DFT results

## amorphous InGaZnO4 with a low mass density of 4.75 g cm⁻³, Zn atom (neighbours O at 1.97, 2.03, 2.06 and 2.16 Å; H at 1.71 Å; nearest metal In at 2.99 Å; 1.71 Å from the defect) at interstitial H (charge -1; as H on metal; nearest metals Zn at 1.7 Å, In at 1.8 Å, Zn at 2.9 Å, In at 3.2 Å and Ga at 3.3 Å)
r2SCAN ΔSCF results
remark: not checked against measurements; a learned potential made the glass; usually not the lowest form at this charge; without the cell's charged background, about 0.2 eV higher per unit of positive charge
EB(Zn 2p) − ⟨EB(Zn 2p, defect-free film)⟩: -0.23 eV